r2SCAN+D4 gives GaNS₂Cl₆ [Imm2] a formation energy of -0.62 eV per atom. r2SCAN meta-GGA gives RbAcZr₂O₆ [Pmn2₁] (temperature: 300) a lattice thermal conductivity in its best direction at 300 K by the Boltzmann equation in r2SCAN of 2.25 W/(m K), a mean lattice thermal conductivity with one isotope of each element at 300 K by the Boltzmann equation in r2SCAN of 2.20 W/(m K), a share of the heat-carrying phonons' scattering that is by four-phonon collisions at 300 K by the Boltzmann equation in r2SCAN of 15 % and a free path beyond which half of the heat is carried at 300 K by the Boltzmann equation in r2SCAN of 12.3 nm. r2SCAN meta-GGA gives ZrBeSb [P6₃/mmc] a formation energy of -0.22 eV per atom. r2SCAN+rVV10 gives Hg₃OI [P1̄] a change of the mean refractive index with pressure of 108.83 10⁻³ per GPa, a largest acousto-optic figure of merit for longitudinal sound of 793.15 10⁻¹⁵ s³/kg and a largest Brillouin figure n⁷p²/ρv of 4653 10⁻⁹ m² s/kg.